Simulation summary

At the DFT-HSE06 level, the V_Ti⁰ defect (site 1 of 5) in Ti₁₂InSn₃ (space group Pmmm) (32-atom cell, from the pure elements) (remark: doubtful: it includes the strain energy of another functional's geometry) shows an energy of formation of 1.52 eV.
At the DFT-PBEsol level, the As_P⁰ defect (site 2 of 2) in La₆As₂P₃Se (space group P-1) (36-atom cell, from the pure elements) shows an energy of formation of 0.09 eV.
At the DFT-HSE06 level, a neutral O vacancy (site 2 of 6) in Ta2NbVO10 (space group Amm2) (28-atom cell, from the pure elements) shows an energy of formation of 2.95 eV.
At the DFT-PBEsol level, the V_Se⁰ defect (next to 1 Sn and 2 Ti) in a sheet of ZrTi₂SnSe₈ (24-atom cell, from the pure elements) shows an energy of formation of 0.79 eV.
According to DFT (LDA), a neutral In vacancy (site 2 of 3) in Sc3In3Ga2N8 (space group Cm) (48-atom cell, from the pure elements) (remark: doubtful: it includes the strain energy of another functional's geometry) has an energy of formation of 4.53 eV.
At the PET-MAD-S 1.6 (machine-learned potential) level, a neutral Hf interstitial in Hf4GaAsN2 (space group P-6m2) (32-atom cell, from the pure elements) shows an energy of formation of 1.77 eV.
At the r2SCAN+SOC level, the P_As⁰ defect (site 3 of 3) in TaNb₅As₃P₃ (space group Imm2) (48-atom cell, from the pure elements) (remark: doubtful: it includes the strain energy of another functional's geometry) shows an energy of formation of -0.60 eV.
According to r2SCAN+SOC, the V_Bi⁰ defect (site 3 of 3) in Ba₂CaPd₃Bi₄ (space group P-4m2) (30-atom cell, from the pure elements) (remark: doubtful: it includes the strain energy of another functional's geometry) has an energy of formation of 1.96 eV.
At the DFT-r2SCAN level, the V_Ni⁰ defect (11-fold site) in Ni₈InSn₂ (space group Immm) (33-atom cell, from the pure elements) shows an energy of formation of 0.77 eV.
At the MACE-MPA-0 (machine-learned potential) level, the V_Al⁰ defect in Mg₂CoAl₃ (space group P6₃/mmc) (36-atom cell, from the pure elements) shows an energy of formation of 1.04 eV.
At the DFT-PBEsol level, the Au_Pd⁰ defect (next to 4 Au, 6 Pd and 2 Sb) in Pd₅Au₂Sb (space group C2/m) (32-atom cell, from the pure elements) shows an energy of formation of 0.50 eV.
At the DFT-PBEsol level, the V_Ta⁰ defect in TaRu₅ (space group C2/c) (36-atom cell, Ru-rich) shows an energy of formation of 3.26 eV.
At the rVV10 level, the Cu_S⁰ defect in LaCu₂Bi₂S₂O₄ (space group I4/mmm) (33-atom cell, from the pure elements) shows an energy of formation of 2.08 eV.
At the DFT-PBEsol level, the V_Cu⁰ defect in cubic CuRh₂O₄ (28-atom cell, from the pure elements) (remark: doubtful) shows an energy of formation of 0.81 eV.
At the DFT-PBEsol level, the V_S⁰ defect (5-fold site) in BaCaZnS₃ (space group Cmcm) (36-atom cell, from the pure elements) shows an energy of formation of 3.25 eV.
At the DFT-r2SCAN level, a neutral In vacancy (site 2 of 4) in CaY2In9 (space group P4/mmm) (24-atom cell, from the pure elements) (remark: doubtful) shows an energy of formation of 1.09 eV.